{"compound": "monoclinic zirconium dioxide", "space_group": "#14", "system": "Zr interstitial (Zr_{i}), charge +1, spin 1/2, about C1 symmetry, nucleus: Zr with 7 O at 2.13 to 2.44 Å and 2 Zr at 2.57 to 2.76 Å, part of the defect and with the most spin", "method": "PBEsol on HSE06 geometries", "remark": "hardly checked against measurements for such a metal; the orbital term is left out, and may be large; the isotropic part lacks core polarization", "axial hyperfine parameter b of ⁹¹Zr (defined by A∥ = a + 2b) [MHz]": -16.8}